| compound | space group | case | theory | net spin magnetic moment per cell [μB] | max. atomic spin moment m$_{s}$ [μB] |
|---|---|---|---|---|---|
| α-CaF$_{2}$ | - | O substitutional on F, O doping level: 12.5% | r²SCAN | 1 | 0.863 |
| K$_{4}$BeP$_{2}$ | R$\bar{3}$m, no. 166 | Ge substitutional on P, substitution level 1/14 | PBEsol | 1 | 0.148 |
| Cs$_{2}$Li$_{2}$HfSe$_{4}$ | C222, no. 21 | neutral Li-on-Hf antisite, calculated in a cell of 36 atoms | TM | 1 | 0.407 |
| PH$_{4}$Br | P4/nmm, no. 129 | neutral vacant H site, calculated in a cell of 48 atoms | LDA | 1 | 0.561 |